First-principles data

r2SCAN+rVV10 gives Al2MoTe4 (P422) a formation energy of -0.34 eV/atom.
r2SCAN+rVV10 predicts that AlSnAsO4 (P21/m) has an atomic volume of 14.7 Å^3/atom.
GGA-PBEsol predicts that HfTi4Cu8Al3 (Pm-3m) has a modulus of elasticity in shear of 55 GPa and a Young's modulus E of 146 GPa.
r2SCAN+U predicts that NbVF6 (P-1) has a formation energy of -3.18 eV/atom.